When a vacancy on a Ge site near the interface of pseudomorphic Ge on (001) Si (5.1 Å deep on the Ge side of interface 1, 4 Ge bonds at the site) is calculated with HISS (remark: one site in one model; shallow levels aren't counted), the stable charge with the Fermi level at the VBM of Ge is 0.00 e and the stable charge with the Fermi level at the CBM of Ge is -2 e.